Computed values

HSE06+D3 run on Al3Bi3Se13W2 in No. 149 finished: calculated bandgap energy = 1.1 eV